Computed values

At the DFT-LDA level, a (101) slab of Y2SiSe in I41/amd, no. 141 (10.3 Å film) shows a workfunction of 3.71 eV.
According to OFR2, the (110) surface of VIr2Zn in P4/mmm (9.9 Å film) has a workfunction of 4.96 eV.
At the r2SCAN meta-GGA level, a (110) slab of WNi3Zn2 in P4/mmm, no. 123 (7.5 Å film) shows a workfunction of 4.66 eV.
According to r²SCAN+SOC, the (010) surface of PdGaF6 in P-1 (7.5 Å film) has a workfunction of 9.19 eV.
According to r²SCAN+D3(BJ), a sheet of PtTa2Se6 in C2/m (1 layer) (remark: doubtful) has a workfunction of 5.13 eV.
According to DFT (PBEsol), a (101) slab of Th2Ge in I4/mcm, no. 140 (11.6 Å film) has a workfunction of 3.09 eV.
According to rMS-RPBEl, a (100) film of NbPd8 (about 8 Å thick ({110} on the underlying cubic axes)) has a workfunction of 4.52 eV.
According to HSE12s, a (110) slab of Cs2Pt2NiSe4 in Fmmm, no. 69 (11.3 Å film) has a workfunction of 4.06 eV.